Calculated properties

crystal & symmetry & case & theory & result \\
\hline
Ba$_2$Ag$_2$Zn$_4$GaPb & C2 & -2.4% uniaxial strain along [010] & DFT-r2SCAN & near-Fermi-level density of states (DOS, window half-width ≈ 0.2 eV) 0.403 states/eV per atom; strain energy 1.675 meV atom⁻¹; axial stress under uniaxial loading (tensile positive) -1.097 GPa \\
CoNiGe$_2$Si$_2$ & R3m & +3% biaxial strain in the (0001) plane & rMS-RPBEl & near-Fermi-level density of states (DOS, window half-width ≈ 0.2 eV) 0.237 states/eV per atom \\